First-principles data

| formula | space group | case | functional | remark | result |
|---|---|---|---|---|---|
| In-Ga-O in the amorphous phase (In:Ga at. ratio 1:5) | - | Ga atom (bonded to 4 O; 3.44 Å from the defect) (the higher in coupling of 2 such) at an O vacancy with one H 2.2 Å away (charge -1; as H on metal; the missing O was bonded to 3 Ga; the metals nearest to the vacant site are Ga at 1.5 Å, Ga at 1.6 Å, Ga at 2.2 Å, In at 3.2 Å and Ga at 3.4 Å) | DFT-r2SCAN | such values missed their lab check; a learned potential made the glass; metals trap two of the electrons, and in HSE06 such forms are almost never as stable as charge +1 | quadrupole coupling C_Q of ⁷¹Ga 11.1 MHz; field-gradient asymmetry η 0.81 |
| a free-standing (110) film of 6 cation layers cut from rutile (P42/mnm) GeO2 | - | 2×1 cell, bare, doped with 1 Si for Ge per 36 Å² cell, dopants in the middle layers | r2SCAN+rVV10 | not checked against measurements; the k-mesh can miss a band edge | ionisation energy (face with the higher vacuum level) 8.24 eV; ionisation energy (face with the lower vacuum level) 8.19 eV; electron affinity (face with the higher vacuum level) 6.02 eV; electron affinity (face with the lower vacuum level) 5.97 eV; calculated band gap (counting any surface states) 2.22 eV |
| surface-hydroxylated bixbyite Y2O3(111) (3.1 × 10¹⁴ bridging OH/cm²) after HCl uptake of 3.1 × 10¹⁴ cm⁻² | - | 1.94 nm² surface cell | r2SCAN+rVV10 | a rebuilt layer, which a real surface needn't reach | number of broken back bonds in the cell 4 |
| HCl* decomposition into Cl* and H* on the Si-terminated (110) surface of Mo3Si precovered with 8.9 C atoms per nm² | - | surface cell area 1.35 nm² | rev-vdW-DF2 | this method missed its lab check on clean surfaces' barriers; the surface itself rearranges; may include a further rebuilding of the surface; any barrier to entering the layer is left out | energy of the transition state relative to the gas-phase reactant -0.11 eV |
| In-Ga-O in the amorphous phase (In:Ga at. ratio 1:2) | - | Ga atom (bonded to 4 O; to 6 O without the defect; 2.24 Å from the defect) at an O vacancy (charge +2; the missing O was bonded to 2 In and 1 Ga; nearest metals In at 2.1 Å, Ga at 2.2 Å, In at 2.5 Å, In at 2.9 Å and In at 3.1 Å) | HSE06 on r2SCAN geometries | such values missed their lab check; a learned potential made the glass; includes a lasting rearrangement of the glass | quadrupole coupling C_Q of ⁷¹Ga 17.8 MHz |
| the gas-phase dissociative ionization e⁻ + Mo(CO)5(NMe3) → Mo(CO)4(NMe3)⁺ (rearranged) + CO + 2 e⁻ | - | - | ωB97M-V//ωB97X-D3(BJ) | not checked against measurements; far from the other functionals | thermochemical threshold energy at 0 K 8.24 eV |
| first transition state in the aqueous oxidation of the Si-Si bond of SiH3-SiH3 (a cluster model of silicon) by HO2⁻ | - | 1 further explicit water, etchant at 1 mol/L, multistep oxidation; at this point: Si-O forms | ωB97M-V/SMD//B3LYP-D4 | - | Si-Si Wiberg bond order (bond to the leaving group) 1; intrinsic atomic orbital charge on the central Si 0.39 e; intrinsic atomic orbital charge on the leaving Si 0.43 e |
| hydroxylated m-HfO2(-111) with 2.3 terminal and 2.3 bridging OH groups per nm² | - | band of the antisymmetric C-H stretch of CH3 bonded to Al and Hf (one mode per cell) at the reacting site after the step O-H* + AlMe3 → O-AlMe2* + CH4, cell area 1.3 nm² | r2SCAN+rVV10 | not checked against measurements; the product may have lower forms | infrared intensity (per cell, field normal to the surface) 0.1 km/mol |
| 4H-silicon carbide | - | titanium-on-silicon substitution neighboring a magnesium-on-silicon substitution, 4H polytype, charge 0, C1 symmetry, local vibrational mode: the 3rd highest of 4, mostly of atoms other than the defect's Mg, in a phonon gap | DFT-r2SCAN | its lab check passed, but had no case like this; the ground state's spin is unsure | isotope shift of the harmonic wavenumber (²⁶Mg in place of ²⁴Mg at the defect's Mg) -1.0 cm-1; isotope shift of the harmonic wavenumber (¹³C in place of ¹²C at a C 2.12 Å from the defect's Mg) -14.8 cm-1 |
| reaction Ir(C2H4)2(acac)* → Ir(CH3C(O)CC(CH3)O)(C2H4)2* + H* on Ir(111) precovered with 11.2 Al per nm² | - | 1.61 nm² cell, acac: acetylacetonate | RPBE//rev-vdW-DF2 | the barrier may be too high, as the path starts above the reactants' lowest state; the surface itself rearranges; the search may have missed a lower arrangement of the layer; the clean surface's value is doubtful; it binds differently on the clean surface | energy of the transition state less that on the clean surface, both relative to the gas -0.29 eV |
| monoclinic ZrO2 | P21/c | F on O's site next to Sc on Zr's site, charge +1, spin 1/2, on the O site with 3 Zr at a mean 2.09 Å, about C1 symmetry, nucleus: Zr with 7 O at 2.05 to 2.24 Å, 2.19 Å from the atom with the most spin | DD-PBE0 on HSE06 geometries | - | quadrupole coupling eQVzz/h of ⁹¹Zr -25.6 MHz; net spin on the atom (in its Voronoi cell) -0.014 electrons |
| YAG (YAG) | Ia-3d, #230 | iridium-on-yttrium substitution | DFT-HSE06 | a charge may not be stable; the carriers may be the host's own | highest stable charge 3 e |
| rearranged a-Si3N4 slab with NH2 and NH species | - | one impact of a neutral 5 eV O atom, 0 K slab, normal-incidence trajectory whose line lies 1.12 Å from N 4.2 Å under the top and 0.41 Å from Si 5.2 Å under the top | r2SCAN molecular dynamics | one trajectory, not a mean; a learned potential made the glass | greatest depth of the O (below the host's highest atom, negative above it) 4.41 Å; closest approach of the projectile to any H atom 1.78 Å; closest approach of the projectile to any N atom 1.26 Å; closest approach of the projectile to any Si atom 1.44 Å |
| rhodium silicide (RhSi) | Pnma, #62 | rhodium vacancy diffusion, host-atom diffusion, axes chosen so that c > a > b | DFT-r2SCAN | not checked against measurements; activation energies built on it missed their lab check | migration barrier (within the (001) plane) 2.82 eV; upper bound on the migration barrier (in all three dimensions) 3.37 eV |
| α-cristobalite SiO2(101) with 4.9 Q³ silanols/nm² | - | Y atom (in C12H14O3Y; bonded to 9 C, and to 2 O of the surface) of the adsorbed product of the step O-Y(MeCp)2* + O3 → O-Y(MeCp)(MeCpO3)* (earlier: Y(MeCp)3 binds at O-H and loses MeCp as MeCpH), adsorbate coverage of 0.61 per nm² | r2SCAN+rVV10 | the product may have lower forms | shortest bond length Y-C 2.58 Å; longest bond length Y-C 3.03 Å; shortest bond length Y-O (to the surface) 2.15 Å; longest bond length Y-O (to the surface) 2.48 Å; height above the adsorbate-free surface's top heavy atom 1.5 Å |
| Ti(CH3CH(CH3)O)4 adsorbed on Si-terminated C54-TiSi2(111) precovered with 2.8 CH3CH(CH3)O per nm² | - | 1.82 nm² cell | optB88-vdW//rev-vdW-DF2 | the same calculation in rev-vdW-DF2 missed its lab check on clean surfaces; the surface itself rearranges; the search may have missed a lower arrangement of the layer | adsorption energy (negative if bound) -1.40 eV |